{"formula": "Na2SrBi3ReO13", "sg": "P-3", "case": "(0001) surface, atoms: as cut", "xc": "HSE06, as a correction to r²SCAN+rVV10", "ionization energy (HSE06) [eV]": 9.85, "electron affinity (EA) from the HSE06 hybrid functional [eV]": 7.16}
{"formula": "vanadium oxide V2O5", "sg": "C2/m", "case": "(001) facet", "measured": "V2O5 (Pmmn): electron affinity 6.46 eV", "xc": "HSE06, as a correction to r²SCAN+rVV10", "ionization energy (HSE06) [eV]": 10.56, "electron affinity (EA) from the HSE06 hybrid functional [eV]": 8.58}
{"formula": "LaBiOSe2 (001) surface", "sg": "P4/nmm", "xc": "HSE06, as a correction to r²SCAN+rVV10", "ionization energy (HSE06) [eV]": 5.79, "E_vac − E_CBM (HSE06, most stable face) [eV]": 4.77}
{"formula": "cadmium fluoride CdF2", "sg": "P42/mnm", "case": "(110) facet", "measured": "CdF2 (Fm-3m): ionisation energy 11.7 eV (photoemission threshold, Ar-sputtered and annealed surface, UPS); CdF2 (fluorite, Fm-3m): electron affinity 4 eV (single crystal, photoemission yield)", "xc": "HSE06, as a correction to r²SCAN+rVV10", "ionization energy (HSE06) [eV]": 9.83, "electron affinity (EA) from the HSE06 hybrid functional [eV]": 4.85}
{"formula": "nickel molybdenum oxide NiMoO4", "sg": "Cmcm", "case": "(112) facet", "xc": "HSE06, as a correction to r²SCAN+U+rVV10", "ionization energy (HSE06) [eV]": 8.93, "E_vac − E_CBM (HSE06, most stable face) [eV]": 4.32}
{"formula": "La2Te2O7 (100) surface", "sg": "Fd-3m", "xc": "HSE06, as a correction to r²SCAN+rVV10", "remark": "a learned potential puts a cut that couldn't be used 0.17 J/m² lower; the crystal distorts in a learned potential", "ionization energy (HSE06) [eV]": 3.69, "electron affinity (EA) from the HSE06 hybrid functional [eV]": 1.30}
{"formula": "LiMoO2(AsO4)", "sg": "Pna21", "case": "(100) surface", "xc": "HSE06, with the vacuum from r²SCAN+rVV10", "ionization energy (HSE06) [eV]": 9.43, "E_vac − E_CBM (HSE06, most stable face) [eV]": 5.29}
{"formula": "InNHBr (010) surface", "sg": "Pmn21", "xc": "HSE06, as a correction to r²SCAN+rVV10", "ionization energy (HSE06) [eV]": 7.17, "E_vac − E_CBM (HSE06, most stable face) [eV]": 4.56}
{"formula": "silver gallium telluride AgGa5Te8", "sg": "P-42m", "case": "(001) facet", "xc": "HSE06, as a correction to r²SCAN+rVV10", "ionization energy (HSE06) [eV]": 5.03, "E_vac − E_CBM (HSE06, most stable face) [eV]": 4.03}
{"formula": "Bi3AsS6 (10-2) surface", "sg": "P21/m", "xc": "HSE06, as a correction to r²SCAN+rVV10", "remark": "the crystal distorts in a learned potential", "ionization energy (HSE06) [eV]": 5.81, "E_vac − E_CBM (HSE06, most stable face) [eV]": 4.73}
{"formula": "Cu2BeSiS4 (110) surface", "sg": "I-4", "case": "against: water", "xc": "HSE06, as a correction to r²SCAN+rVV10", "remark": "a learned potential puts a cut that couldn't be used 0.14 J/m² lower", "ionization energy (HSE06) [eV]": 6.10, "electron affinity (EA) from the HSE06 hybrid functional [eV]": 3.11}
{"formula": "SnICl", "sg": "Pnma", "case": "(101) surface", "xc": "HSE06, with the vacuum from r²SCAN+rVV10", "ionization energy (HSE06) [eV]": 6.37, "E_vac − E_CBM (HSE06, most stable face) [eV]": 3.34}
{"formula": "GaVI2Br (010) surface", "sg": "Cmcm", "case": "against: Si", "xc": "HSE06, as a correction to r²SCAN+rVV10", "ionization energy (HSE06) [eV]": 5.24, "electron affinity (EA) from the HSE06 hybrid functional [eV]": 2.45}
{"formula": "cesium zinc aluminum telluride CsZnAlTe3", "sg": "P2221", "case": "(100) facet", "xc": "HSE06, as a correction to r²SCAN+rVV10", "ionization energy (HSE06) [eV]": 4.76, "E_vac − E_CBM (HSE06, most stable face) [eV]": 2.54}
{"formula": "PtVO4", "sg": "I41md", "case": "(100) surface", "xc": "HSE06, as a correction to r²SCAN+rVV10", "ionization energy (HSE06) [eV]": 6.97, "E_vac − E_CBM (HSE06, most stable face) [eV]": 4.88}
{"formula": "magnesium nickel oxide Mg3NiO4", "sg": "Pm-3m", "case": "(100) facet, against: Si", "xc": "HSE06, as a correction to r²SCAN+U+rVV10", "remark": "from the mean of two faces 0.4 eV apart", "ionization energy (HSE06) [eV]": 5.78, "electron affinity (EA) from the HSE06 hybrid functional [eV]": 0.69}